DFT-r2SCAN gives ordered SrMg₁.₅Cd₀.₅ [No. 166] an electron-phonon resistivity at 300 K along the direction of highest conductivity of 20.96 μΩ cm.
DFT-HSE06 predicts that CuAsCl [No. 164] has a computed Eg^dir of 0.93 eV.
DFT-r2SCAN gives Nb₂BAs [No. 194] a density of 7.57 g/cm³, a cohesive energy of 6.28 eV per atom and a density of states at the Fermi level of 0.293 per eV per atom.
r2SCAN+rVV10 predicts that Li₂Ge₃ON₄ [No. 8] has a computed Kane energy parameter of the lowest vertical band-to-band transition of 0.96 eV.